Formula	Symmetry	System	Functional	Remark	Result
a (111) superlattice of perovskite BaTiO3 and CaTiO3	-	2 and 2 cation planes in turn, stress-free	DFT (LDA)	not checked against measurements	energy with respect to 0.5 BaTiO₃ + 0.5 CaTiO₃ in their perovskite phases 175.5 meV per formula unit
amorphous Ga-Zn oxide (Ga:Zn = 1:5)	-	O atom (bonded to 2 Ga; to 2 Ga and 1 Zn without the defect; 3.12 Å from the defect) at interstitial H (charge -1; as a hydroxyl; nearest metals Ga at 2.4 Å, Zn at 2.6 Å, Zn at 2.7 Å, Zn at 2.8 Å and Zn at 2.8 Å)	LAK on r2SCAN geometries	such values missed their lab check; a learned potential made the glass; metals trap two of the electrons, and in HSE06 such forms are almost never as stable as charge +1; includes a lasting rearrangement of the glass; the sign means little, as η is near 1	electric quadrupole coupling constant C_Q of the O-17 nucleus -4.81 MHz
reaction Me-amd* → CH3CNCH3* + CH3N* on Al-terminated NiAl(100)	-	Me-amd: N,N'-dimethylacetamidinate	harmonic transition-state theory on r2SCAN+rVV10//rev-vdW-DF2	the same calculation in rev-vdW-DF2 missed its lab check on barriers	200 °C forward rate constant, log10(k/s⁻¹) 11.2; 300 °C forward rate constant, log10(k/s⁻¹) 11.6; 400 °C forward rate constant, log10(k/s⁻¹) 11.9; log10 kb (s⁻¹ per site, unit coverages) at 300 °C 8.7
α-cristobalite SiO₂(101) surface with 4.9 single silanols/nm²	-	etch step (*O)Si(CH3)3 + HF(g) + H2O(g) → *OH + H2O(g) + SiF(CH3)3(g) (HF breaking the last Si-O back bond, with H2O as the proton's relay), in-plane cell area of 1.63 nm²	HSE06-D3(BJ)//r2SCAN+rVV10 with a CCSD(T) cluster correction	not checked against measurements	coadsorption energy E_coads of both reactant molecules (negative = bound) -1.35 eV; net energy change from isolated reactants to isolated products 0.00 eV; E(adsorbed products) − E(separated reactants) -1.12 eV; combined desorption energy of the two volatile products 1.12 eV
Cp adsorbed on Si-terminated NiSi2(111) precovered with 5.2 CH3 per nm²	-	A = 1.15 nm²	RPBE//rev-vdW-DF2	the same calculation in rev-vdW-DF2 missed its lab check on clean surfaces	formation energy (reference species: CH₄(g), H₂(g)) 7.40 eV; E_ads − E_ads(clean surface), positive if weaker 0.88 eV
H₂O + HfF₃(NH₂) → NH₃ + HfF₃(OH) (in water)	-	undissociated species, c = 1 mol/L, pure H2O as implicit solvent only	ωB97M-V/SMD//B3LYP-D4	checked against only a few measurements	change in Gibbs energy on reaction at 25 °C -72.1 kJ mol⁻¹; electronic energy change of the reaction -60.8 kJ mol⁻¹
HfO₂(-111) (monoclinic, hydroxylated, 2.3 terminal OH nm⁻² + 2.3 bridging OH nm⁻²)	-	surface O atom (bonded to 3 Hf, and to Hf of the adsorbate; 1.1 Å below the adsorbate-free surface's top heavy atom) beside the adsorbed product of the step O-Hf(C5H5)(NMe2)2* + O → O-Hf(C5H5)(NMe2)(NMeCH2)* + OH (earlier: HfCp(NMe2)3 binds at O-H and loses NMe2 as HNMe2), areal coverage of 0.76 per square nanometer	r2SCAN ΔSCF on r2SCAN+rVV10 geometries	its lab check passed, but had no case like this; the product may have lower forms	O 1s core ionization energy (relative to the vacuum level of the surface with no adsorbate, calibrated using one experimental peak) 535.09 eV; O 1s binding energy shift relative to the substrate peak -0.11 eV; initial-state term of ΔEB(O 1s) relative to the substrate line -0.08 eV; final-state term of ΔEB(O 1s) relative to the substrate peak -0.03 eV
argutite (GeO₂)	-	zinc incorporated on the germanium sublattice, charge -1, spin 1/2, about D2h symmetry, nucleus: Ge with 6 O at 1.84 to 1.93 Å, 2.87 Å from the atom with the most spin, mean of 2 alike	DFT-HSE06	-	nuclear quadrupole coupling constant CQ of ⁷³Ge -24.0 MHz; asymmetry of the EFG tensor 0.51; spin density integrated over the atom's Voronoi cell -0.003 electrons; l = 0 projected spin population in the atom's PAW sphere -0.004 electrons; net p-electron spin within the atom's projector augmented-wave sphere -0.002 electrons
bare Mo(110)	-	band of the antisymmetric C-H stretch of CH3 bonded to three Mo (the lower in wavenumber of 2 such; one mode per cell) at the reacting site before the step Me* + H* → CH4 (earlier: CH4 dissociates at a bond to H), 1.1 nm² cell	rev-vdW-DF2	such values missed their lab check in r2SCAN+rVV10	band position (harmonic approximation) 2703 cm⁻¹
Rh	Fm-3m	solute Si on the (111) surface, unreconstructed, with the B step (close-packed, with a triangular microfacet), on the vicinal (332) surface with terraces 12.3 Å wide, one Si per 8.0 Å of step, with Si as an adatom on the terrace, in an fcc hollow	DFT-PBEsol	not checked against measurements; on a coarse k-mesh	energy above the most favorable adatom position on the terrace 0.11 eV
reactant-side complex (gas-phase protolysis, VCl₄ + CH₃OH → V(CH₃O)Cl₃ + HCl)	-	S = 1/2	PW6B95-D3(BJ)//ωB97X-D3(BJ)	not checked against measurements	298 K enthalpy referenced to the isolated reactants -45.5 kJ mol⁻¹
Zn₂SnO₄ (P₄₁₂₂), with 25% of Sn replaced by Zr (3.1 × 10^21 cm^-3)	-	neutral dopants in a periodic supercell, undoped r2SCAN lattice parameters, without SOC	TASK on r2SCAN geometries	not checked against measurements	dopant-induced energy shift of the lowest-lying state split from the valence-band edge -0.042 eV; SW of the lowest VBM sublevel 68 %; energy of the second-lowest VBM-derived level in the doped crystal relative to the undoped VBM 0.010 eV; SW of the 2nd-lowest VBM sublevel 30 %
pristine RuAl(110)	-	ordered monolayer of the phosphonic acid C6H6F9O3P (R-PO(OH)2 → RPO3H* + ½ H2, R = 1H,1H,2H,2H-perfluorohexyl), 3.19 molecules/nm², 2 per cell	r2SCAN+rVV10 on rev-vdW-DF2 geometries	this kind of calculation missed its lab check; r2SCAN+rVV10's magnetism here may be an artefact; such changes were mostly too negative	work function change upon coating -0.21 eV
h-BN	P6₃/mmc, no. 194	pair made of carbon incorporated on the boron sublattice and a nitrogen-on-boron antisite defect, q = -1, C1, experimental lattice constants	RPBE	the structure may be metastable in r2SCAN	length of the shortest C–N bond at the defect center 1.296 angstrom; mean N–N distance (defect N to 2 neighbours) 1.450 angstrom
AlN (P63mc) with Sn on 1.39% of the Al sites (6.7×10²⁰ cm⁻³)	-	periodic array of neutral dopants, at the undoped r2SCAN lattice, no spin-orbit coupling	DFT-r2SCAN	not checked against measurements	total magnetic moment per dopant 1 Bohr magnetons; local magnetic moment of Sn 0.18 Bohr magnetons; mag. moment on the atoms bonded to Sn 0.47 Bohr magnetons
complex formed between RhH(PF₃)₄ and OH prior to the gas-phase abstraction yielding Rh(PF₃)₄ and H₂O	-	S = 1/2	r2SCAN-D4//ωB97X-D3(BJ)	not checked against measurements	298 K enthalpy referenced to the isolated reactants -7.3 kJ mol⁻¹
Mo₂C	Pbcn, no. 60	interstitial gold atom	DFT-r2SCAN	not checked against measurements	heat of solution of Au from bulk gold 6.67 eV
post-reaction complex of the gas-phase protolysis Pt(NH₂)F₅ + NH₃ → Pt(NH₂)₂F₄ + HF	-	in the S = 1 spin state	PW6B95-D3(BJ)//ωB97X-D3(BJ)	not checked against measurements; strong spin-orbit coupling is left out	298 K enthalpy referenced to the isolated reactants -178.5 kJ mol⁻¹
pristine TiN(100)	-	ordered monolayer of the phosphonic acid C18H39O3P (R-PO(OH)2 → RPO3H* + ½ H2, R = octadecyl), 3.74 molecules/nm², 1 per cell	optB88-vdW on rev-vdW-DF2 geometries	not checked against measurements; noisy by about 0.05 eV	work function of the bare surface 3.20 eV
HfB₂	P6/mmm, no. 191	AlB₂-type phase, under pure shear stress on (0001) along [1-100]	DFT-PBEsol	-	true shear stress at a shear strain of 21% 42.6 GPa
a-In–Ga–Zn–O with cation ratio In:Ga:Zn = 5:1:6	-	Zn atom (bonded to 4 O; 3.11 Å from the defect) at interstitial H (charge -1; as H on metal; nearest metals Zn at 1.6 Å, In at 2.6 Å, Zn at 2.7 Å, Ga at 3.1 Å and Zn at 3.1 Å)	HSE06 on r2SCAN geometries	such values missed their lab check; a learned potential made the glass; usually not the lowest form at this charge; includes a lasting rearrangement of the glass	QCC C_Q for Zn-67 18.5 MHz
abstraction reaction VCl₄ + CH₃ → VCl₃ + CH₃Cl in the gas phase	-	-	transition-state theory with Eckart tunneling on CCSD(T)//ωB97X-D3(BJ)	not checked against measurements; a large T1 diagnostic; its basis overbinds saddles with such heavy atoms, so the barrier is probably too low	log₁₀[k∞(100 °C)/(cm³ molec⁻¹ s⁻¹)] -14.1; log₁₀[k∞(200 °C)/(cm³ molec⁻¹ s⁻¹)] -13.6; log₁₀[k∞(300 °C)/(cm³ molec⁻¹ s⁻¹)] -13.3; log₁₀[k∞(400 °C)/(cm³ molec⁻¹ s⁻¹)] -13.0
Ge₄Se₃S	P-1, no. 2	niobium incorporated on the germanium sublattice, at the 2i position of the ordered alloy, a site surrounded by 1 S and 2 Se atoms at 2.53 Å on average	r2SCAN+rVV10	the spin is unsure	local magnetic moment on the Nb atom in charge state +1, within its PAW sphere 1.37 Bohr magnetons; local magnetic moment on the Nb atom in charge state 0, within its PAW sphere 1.74 Bohr magnetons; local magnetic moment on the Nb atom in charge state -1, within its PAW sphere 1.36 Bohr magnetons; local magnetic moment on the Nb atom in charge state -2, within its PAW sphere 0.77 Bohr magnetons
cleavage of the Si–O bond in Si(OH)F₂-OH by aqueous HF₂⁻	-	3 additional explicit H₂O, etchant at 1 mol L⁻¹, associative reaction path	LC-ωPBE-D3(BJ)/SMD//B3LYP-D4	this method missed its lab check	relative Gibbs energy of the pre-reactive complex (25 °C, separated reactants as zero) 3.4 kJ mol⁻¹; ΔG(INT1, adduct) at 25 °C relative to separated reactants -1.3 kJ mol⁻¹; free energy of the second transition state (2 hydrogen transfers) with respect to the isolated reactants at 25 °C 21.3 kJ mol⁻¹; Gibbs free energy of the second intermediate (adduct) relative to the separated reactants at 25 °C 15.0 kJ mol⁻¹; relative free energy ΔG of the adduct INT3 at 25 °C with the separated reactants as reference 15.3 kJ mol⁻¹
a bilayer of SnSSe (S-Sn-Se from the bottom) on SnSSe (Se-Sn-S from the bottom) in AcB AcB stacking	-	sites lettered from the bottom, anions in capitals	rev-vdW-DF2 with spin-orbit coupling	not checked against measurements	vacuum-aligned VBM at Γ (upper-side vacuum) -6.031 eV; fraction of the VBM state localized on layer 1 from the bottom 50 %; fraction of the VBM state localized on layer 2 from the bottom 50 %; CBM energy at the M point referenced to the top-surface vacuum level -5.374 eV; fraction of the CBM state localized on layer 1 from the bottom 50 %; fraction of the CBM state localized on layer 2 from the bottom 50 %
surface-hydroxylated (0001) α-Al₂O₃ (areal density of bridging OH = 15.3 nm⁻²)	-	Ta atom (in Br5Ta; bonded to 5 Br, and to O of the surface) of reacted TaBr5 (turned into Br5HOTa (with OH from the slab, with no bond to the surface)), areal coverage of 0.73 per square nanometer	HSE06 ΔSCF on r2SCAN+rVV10 geometries	not checked against measurements; other products may be lower; less sure, as electrons probably drifted into a level that the hole pulls down; less sure for a transition metal in a compound	EB(Ta 4f7/2) − EB(Ta 4f7/2 of Ta bonded to 5 Br in gas-phase TaBr₅) -2.47 eV
amorphous Ga-Zn-O with Ga:Zn = 1:1	-	Zn atom (bonded to 4 O at 1.85 to 2.41 Å), defect-free, melt-quenched sample 8	HSE06 on r2SCAN geometries	such values missed their lab check; a learned potential made the glass	QCC C_Q for Zn-67 41.7 MHz
zinc-blende SiGe	-	chromium incorporated on the silicon sublattice, an ordered alloy, charge -1, spin 3/2, about C3v symmetry, nucleus: Ge with 3 Si at 2.36 to 2.37 Å and 1 Cr at 2.45 Å, 2.45 Å from the atom with the most spin	DD-PBE0 on HSE06 geometries	may be spin-contaminated	spin density integrated over the atom's Voronoi cell 0.010 electrons
NbC	Fm-3m	in tension along [100], other stresses relaxed	DFT-r2SCAN	past the first instability in r2SCAN	deformation energy ΔE at 7.5% strain in tension 93.7 meV atom⁻¹; deformation energy ΔE at 10% strain in tension 151.6 meV atom⁻¹; deformation energy ΔE at 12.5% strain in tension 215.6 meV atom⁻¹; deformation energy ΔE at 15% strain in tension 282.4 meV atom⁻¹; deformation energy ΔE at 17.5% strain in tension 349.7 meV atom⁻¹; deformation energy ΔE at 20% strain in tension 415.9 meV atom⁻¹
gas-phase ligand-exchange intermediate (reactants W(CH₃)Cl₄ + Al(CH₃)₃, products W(CH₃)₂Cl₃ + Al(CH₃)₂Cl)	-	doublet, with both the old and the new bonds	r2SCAN-D4//ωB97X-D3(BJ)	not checked against measurements; strong spin-orbit coupling is left out	298 K enthalpy referenced to the isolated reactants -77.5 kJ mol⁻¹
amorphous In-Ga-Zn oxide (In:Ga:Zn = 3:1:1)	-	O atom (bonded to 3 In and 2 Zn; to 3 In and 1 Zn without the defect; 3.70 Å from the defect) at an O vacancy holding one H (charge -1; as H on metal; the missing O was bonded to 2 In and 1 Ga; nearest metals In at 2.0 Å, Ga at 2.2 Å, In at 2.3 Å, In at 3.4 Å and Ga at 3.6 Å)	DFT-r2SCAN	not checked against measurements; a learned potential made the glass; metals trap two of the electrons, and in HSE06 such forms are almost never as stable as charge +1; without the cell's charged background, about 0.2 eV higher per unit of positive charge; with the core hole its sign may differ	initial-state oxygen 1s core-electron binding energy minus its mean value in the film without defects -0.29 eV; initial-state contribution to the O 1s binding energy shift, referenced to the same atom with no defect present -0.24 eV
amorphous Ga-Zn oxide (Ga:Zn = 1:2)	-	O atom (bonded to 1 Ga and 2 Zn at 1.82 to 1.93 Å), defect-free, quenched sample 6	HSE06 on r2SCAN geometries	such values missed their lab check; a learned potential made the glass; the sign means little, as η is near 1	electric quadrupole coupling constant C_Q of the O-17 nucleus 4.91 MHz